First-principles data

Q: What does r2SCAN give for the (111) surface of Ca3ZnO4 (P4/mmm) (ending in half a plane of CaO over CaO and ZnO)?
A: The calculated gap at face is 2.58 eV.

Task: estimate the r2SCAN+rVV10 result for the (001) surface plane of hafnium nitride bromide (Pmmn) (outermost layer Br, subsurface Hf).
Answer: calculated gap at face 2.51 eV

Q: What does r2SCAN+rVV10 give for the (110) surface plane of ordered BaTe0.25Se0.5S0.25 (Imma) (outermost layer Ba4TeSe2S, subsurface Ba4TeSe2S)?
A: The calculated gap at face is 2.00 eV.

Q: What does r2SCAN give for the (11-20) surface plane of SrAs2O6 (P-31m) (outermost layer 2 O, subsurface O)?
A: The calculated gap at face is 3.74 eV.

Task: estimate the r2SCAN result for the (100) surface plane of PtSm2BaO5 (P4/mbm) (outermost layer Sm, subsurface 2 O) (remark: The ionisation energy lies outside the usual range, so it may be wrong; 4f levels left out).
Answer: calculated gap at face 0.66 eV

Q: What does r2SCAN give for the (110) surface plane of OsSr2H6 (Fm-3m) (outermost layer 2 H, subsurface Sr2OsH2)?
A: The calculated gap at face is 2.07 eV.

Q: What does r2SCAN+rVV10 give for the (100) surface plane of Ba2As2S5 (Pca21) (outermost layer S (out of AsS), subsurface As (out of AsS), S, S, Ba2S, As2S, S, Ba2S, S, S, AsS, AsS, S, S, Ba2S, S, As2S, Ba2S, S, S, AsS, AsS and S)?
A: The calculated gap at face is 1.28 eV.

Task: estimate the r2SCAN result for the (210) surface of pyrite-type ZnSe2 (Pa-3) (ending in half a plane of Zn over Se).
Answer: calculated gap at face 1.14 eV

Q: What does r2SCAN+rVV10 give for the (001) surface plane of SnBa2Te2Se2 (P21/m) (outermost layer Ba, subsurface Te)?
A: The calculated gap at face is 1.03 eV.

Task: estimate the r2SCAN+U result for the (11-1) surface plane of AgNiC2O6 (C2/c) (outermost layer 2 O, subsurface C).
Answer: calculated gap at face 0.38 eV

Q: What does r2SCAN give for the (211) surface plane of Ni2WC8N8 (I4/mcm) (outermost layer C, subsurface N, C and C)?
A: The calculated gap at face is 0.15 eV.

Task: estimate the r2SCAN result for the (101) surface of BaCaSi (Pnma) (ending in Ba over Si, Ba and Ca).
Answer: calculated gap at face 0.44 eV

Task: estimate the r2SCAN result for the (100) surface plane of TaSnScO6 (P42nm) (outermost layer 3 O, subsurface ScSnTa).
Answer: calculated gap at face 3.12 eV

Task: estimate the r2SCAN result for the (011) surface plane of AgAsF7 (Pnma) (outermost layer F, subsurface F).
Answer: calculated gap at face 1.06 eV

Task: estimate the r2SCAN result for the (211) surface plane of type-I clathrate silicon (outermost layer a half layer of Si, subsurface a half layer of Si, a half layer of Si and Si).
Answer: calculated gap at face 0.15 eV

Task: estimate the r2SCAN+rVV10 result for the (101) surface plane of C12H12CdN12 (P-1) (outermost layer a half layer of N, subsurface C, a half layer of N and C).
Answer: calculated gap at face 4.38 eV